Simulation summary

CoRhZnGa [F-43m] was studied in DFT-r2SCAN, where its incompressibility equals 171 GPa.

Within DFT-r2SCAN, Ca2Au2Zn3 [C2/m] is found to have an incompressibility of 65 GPa.

Ti4TaRu5 [P4/mmm] was studied in DFT-r2SCAN, where its incompressibility equals 237 GPa.

C12H12Ag2CoN8 [P-42_1c] was studied in r²SCAN+rVV10, where its incompressibility equals 22 GPa.